Task: estimate the ωB97M-V/SMD//B3LYP-D4 result for the fourth transition state in the aqueous cleavage of the Si-O bond of SiF3-OSiH3 (a cluster model of SiO2) by HF (3 further explicit waters, etchant at 1 mol/L, associative path; at this point: Si-O breaks and H transfer).
Answer: Si–O(leaving group) Wiberg bond index 0.04, intrinsic atomic orbital partial charge on the central silicon atom 2.05 e and leaving-oxygen IAO charge -0.91 e

Q: What does ωB97M-V/SMD//B3LYP-D4 give for the intermediate in the aqueous cleavage of the Si-O bond of SiH3-OSiH3 (a cluster model of hydrogen silsesquioxane) by OH⁻ (3 further explicit waters, etchant at 1 mol/L, associative path; at this point: adduct)?
A: The Si–O(leaving group) Wiberg bond index is 0.44, the intrinsic atomic orbital partial charge on the central silicon atom is 1.00 e and the leaving-oxygen IAO charge is -1.03 e.

Q: What does ωB97M-V/SMD//B3LYP-D4 give for the first transition state in the aqueous cleavage of the Si-O bond of Si(OH)3-OSi(OH)3 (a cluster model of SiO2) by H2F3⁻ (3 further explicit waters, etchant at 1 mol/L, associative path; at this point: Si-F forms)?
A: The Si–O(leaving group) Wiberg bond index is 0.64, the intrinsic atomic orbital partial charge on the central silicon atom is 1.92 e, the leaving-oxygen IAO charge is -1.03 e and the Si-F WBO (bond being formed) is 0.23.

Task: estimate the ωB97M-V/SMD//B3LYP-D4 result for the first transition state in the aqueous cleavage of the Si-O bond of Si(OSiH3)2F-OSiH3 (a cluster model of SiO2) by HF with HCl (3 further explicit waters, etchant at 1 mol/L, its parts already together, associative path; at this point: Si-F forms and H transfer).
Answer: Si–O(leaving group) Wiberg bond index 0.75, intrinsic atomic orbital partial charge on the central silicon atom 1.95 e, leaving-oxygen IAO charge -1.00 e and Si-F WBO (bond being formed) 0.21

Task: estimate the ωB97M-V/SMD//B3LYP-D4 result for the third intermediate in the aqueous cleavage of the Si-O bond of Si(OH)F2-OSiH3 (a cluster model of SiO2) by water (3 further explicit waters, in pure water, associative path; at this point: adduct).
Answer: Si–O(leaving group) Wiberg bond index 0.40, intrinsic atomic orbital partial charge on the central silicon atom 1.98 e and leaving-oxygen IAO charge -0.86 e

Task: estimate the ωB97M-V/SMD//B3LYP-D4 result for the fourth transition state in the aqueous cleavage of the Si-O bond of SiF3-OGe(OH)3 (a cluster model of SiGe's oxide) by water (helped by H3PO4) (3 further explicit waters, etchant at 1 mol/L, associative path; at this point: H transfer).
Answer: Si–O(leaving group) Wiberg bond index 0.67, intrinsic atomic orbital partial charge on the central silicon atom 2.02 e and leaving-oxygen IAO charge -0.97 e

Q: What does ωB97M-V/SMD//B3LYP-D4 give for the third transition state in the aqueous cleavage of the Si-O bond of Si(OH)3-OH by water (3 further explicit waters, in pure water, associative path; at this point: 2 H transfers)?
A: The Si–O(leaving group) Wiberg bond index is 0.51, the intrinsic atomic orbital partial charge on the central silicon atom is 1.87 e and the leaving-oxygen IAO charge is -0.87 e.

Task: estimate the ωB97M-V/SMD//B3LYP-D4 result for the second transition state in the aqueous cleavage of the Si-O bond of Si(OH)3-OH by HO2⁻ (keeping its O-O bond) (3 further explicit waters, etchant at 1 mol/L, associative path; at this point: Si-O breaks and H transfer).
Answer: Si–O(leaving group) Wiberg bond index 0.36, intrinsic atomic orbital partial charge on the central silicon atom 1.86 e and leaving-oxygen IAO charge -0.79 e

Task: estimate the ωB97M-V/SMD//B3LYP-D4 result for the first transition state in the aqueous cleavage of the Si-O bond of Si(NH2)2(OH)-OSiH3 (a cluster model of silicon oxynitride) by acid hydrolysis with H3O⁺ (3 further explicit waters, etchant at 1 mol/L, associative path; at this point: Si-O forms).
Answer: Si–O(leaving group) Wiberg bond index 0.72, intrinsic atomic orbital partial charge on the central silicon atom 1.84 e, leaving-oxygen IAO charge -1.01 e and Si-O WBO (bond being formed) 0.21

Task: estimate the ωB97M-V/SMD//B3LYP-D4 result for the second transition state in the aqueous cleavage of the Si-O bond of Si(NHSiH3)2(OH)-OSiH3 (a cluster model of silicon oxynitride) by F⁻ (3 further explicit waters, etchant at 1 mol/L, associative path; at this point: Si-O breaks).
Answer: Si–O(leaving group) Wiberg bond index 0.12, intrinsic atomic orbital partial charge on the central silicon atom 1.86 e and leaving-oxygen IAO charge -1.04 e

Task: estimate the ωB97M-V/SMD//B3LYP-D4 result for the transition state in the aqueous cleavage of the Si-O bond of Si(CH3)3-OSiH3 (a cluster model of a low-k organosilicate) by HF with H3PO4 (3 further explicit waters, etchant at 1 mol/L, its parts already together, direct path with no adduct; at this point: Si-F forms, Si-O breaks and 4 H transfers).
Answer: Si–O(leaving group) Wiberg bond index 0.43, intrinsic atomic orbital partial charge on the central silicon atom 1.53 e, leaving-oxygen IAO charge -0.96 e and Si-F WBO (bond being formed) 0.30

Task: estimate the ωB97M-V/SMD//B3LYP-D4 result for the first transition state in the aqueous cleavage of the Si-O bond of Si(OSi(OH)3)2F-OSi(OH)3 (a cluster model of SiO2) by HF (3 further explicit waters, etchant at 1 mol/L, associative path; at this point: Si-F forms and H transfer).
Answer: Si–O(leaving group) Wiberg bond index 0.70, intrinsic atomic orbital partial charge on the central silicon atom 1.99 e, leaving-oxygen IAO charge -1.01 e and Si-F WBO (bond being formed) 0.22

Task: estimate the ωB97M-V/SMD//B3LYP-D4 result for the first transition state for Si-O bond cleavage by F⁻ in the SiO2 cluster model Si(OSiH3)2(OCH3)-OSiH3 in water (3 further explicit waters, etchant at 1 mol/L, associative path; at this point: Si-F forms).
Answer: Si–O(leaving group) Wiberg bond index 0.70, intrinsic atomic orbital partial charge on the central silicon atom 1.90 e, leaving-oxygen IAO charge -1.00 e and Si-F WBO (bond being formed) 0.15

Task: estimate the ωB97M-V/SMD//B3LYP-D4 result for the intermediate in the aqueous cleavage of the Si-O bond of Si(OH)3-OPO(OH)2 (a cluster model of phosphosilicate glass) by HF (3 further explicit waters, etchant at 1 mol/L, associative path; at this point: adduct).
Answer: Si–O(leaving group) Wiberg bond index 0.48, intrinsic atomic orbital partial charge on the central silicon atom 1.93 e, leaving-oxygen IAO charge -0.99 e and WBI of the newly formed Si–F bond 0.50

Task: estimate the ωB97M-V/SMD//B3LYP-D4 result for the intermediate in the aqueous cleavage of the Si-O bond of Si(CH3)(OH)2-OH (a cluster model of a low-k organosilicate) by F⁻ (3 further explicit waters, etchant at 1 mol/L, associative path; at this point: adduct).
Answer: Si–O(leaving group) Wiberg bond index 0.51, intrinsic atomic orbital partial charge on the central silicon atom 1.82 e, leaving-oxygen IAO charge -0.86 e and WBI of the newly formed Si–F bond 0.44

Task: estimate the ωB97M-V/SMD//B3LYP-D4 result for the second intermediate in the aqueous cleavage of the Si-O bond of SiF2-O in the ring SiF2O(SiH2O)3 (a cluster model of SiO2) by HF (3 further explicit waters, etchant at 1 mol/L, associative path; at this point: adduct).
Answer: Si–O(leaving group) Wiberg bond index 0.58, intrinsic atomic orbital partial charge on the central silicon atom 1.94 e and leaving-oxygen IAO charge -1.00 e